NH4NaLi2Lu3Be2F17 (space group R3, #146) / an optimally tuned hybrid (PBE-based, with a spin-orbit correction) / theoretical band gap indirectness (E_dir − E_g) from the optimally tuned hybrid 0.02 eV
Fm-3m NaI(100) on F-43m TmNiSb(100) / r²SCAN+rVV10 with HSE06 band edges (remark: 4f levels left out) / valence-band offset (NaI minus TmNiSb) -3.64 eV / conduction-band offset (NaI minus TmNiSb) 0.445 eV
Fm-3m KBr(100) on Pnna GeAsSe(001) / r²SCAN+rVV10 with HSE06 band edges / valence-band offset (KBr minus GeAsSe) -0.732 eV / conduction-band offset (KBr minus GeAsSe) 2.51 eV
Zr in contact with CdSe(000-1) / r²SCAN with HSE06 band edges (remark: this method failed a lab check: a barrier's change between two contacts on one III–V crystal; this method failed a lab check: a barrier's change between two nitrides or other such compounds on Si or Ge) / n-type Schottky barrier -0.0985 eV / p-type Schottky barrier 1.51 eV
I4/mmm Gd2BiO2(103) on F-43m ZnS(110), fit 2 / r²SCAN+rVV10 / shortest distance across the interface 2.02 Å / interfacial dipole -0.794 eV
CuI(110) [F-43m]/GeS(100) [Pnma], coincidence cell 2 / r²SCAN+rVV10 with HSE06 band edges / valence-band offset (CuI minus GeS) 0.934 eV / conduction-band offset (CuI minus GeS) 1.80 eV
CaWO4(001) covered by TiN(001) / r²SCAN+rVV10 with HSE06 band edges / n-type Schottky barrier 0.644 eV
SrF2(110) [Fm-3m]/SnO2(100) [P42/mnm] / r²SCAN+rVV10 with HSE06 band edges / valence-band offset (SrF2 minus SnO2) -1.77 eV / conduction-band offset (SrF2 minus SnO2) 4.45 eV
WSSe/ZrSSe vdW heterojunction / HSE06 with r²SCAN's spin-orbit shift / theoretical energy gap of ZrSSe 1.38 eV / theoretical energy gap of WSSe 1.90 eV
Ta4Ni3Si2 (space group P-62m, #189) / r2SCAN / net spin moment 0.00 μB per atom
BaO-terminated BaZrO3(001) covered by Ce(001) / r²SCAN+rVV10 / equilibrium interface separation d_eq 2.66 Å
Ca4Bi2O9 (space group R-3c, #167) / r2SCAN / atomic volume 15.5 Å³ per atom
KMgF3(100) [Pm-3m]/NaCl(100) [Fm-3m] / r²SCAN+rVV10 with HSE06 band edges / valence-band offset (KMgF3 minus NaCl) -2.25 eV / conduction-band offset (KMgF3 minus NaCl) 0.860 eV
NbN(100) [Fm-3m]/V3Ge(100) [Pm-3n], coincidence cell 2 / r²SCAN+rVV10 / work of separation W_sep 3.28 J m-2 / shortest distance across the interface 1.93 Å / contact potential difference V_CPD -0.701 eV
ZnInNS (space group Pca21), (010) surface / r2SCAN / VBM depth below vacuum 6.26 eV
Fm-3m MgO(100) on R-3m RbTbS2(0001) / r²SCAN+rVV10 with HSE06 band edges (remark: 4f levels left out) / valence-band offset (MgO minus RbTbS2) -3.94 eV / conduction-band offset (MgO minus RbTbS2) -0.375 eV